When the initial uptake of pentakis(dimethylamido)tantalum after the inhibitor acetylacetone (enol) (100 Pa; a full layer wherever it stays) on clean ruthenium (0001) versus OH-terminated amorphous SiO₂ (4.1 OH/nm²) (precursor pressure of 10 Pa) is calculated with transition-state theory on optB88-vdW//r²SCAN+rVV10 (no better than guessing on published processes) (remark: r2SCAN+rVV10 missed its lab check on sticking probabilities; first steps on ideal surfaces, not a film's selectivity; one patch of a glass that a learned potential made; the slab has a lower form; this approach missed its lab check on selectivity; uptake on Ru(0001) is rough), the log10 uptake rate on Ru(0001) minus log10 uptake rate on SiO₂ at 150 °C is -5.5, the log10 uptake rate on Ru(0001) minus log10 uptake rate on SiO₂ at 250 °C is -6.5 and the log10 uptake rate on Ru(0001) minus log10 uptake rate on SiO₂ at 350 °C is -7.1.